Simulation summary

ZrHfO2Se2 [R3m] by r2SCAN with independent particles and HSE06's gap, at 589 nm => birefringence at 589 nm, if that lies below the direct gap 0.319, refractive index at 589 nm, if that lies below the direct gap 2.86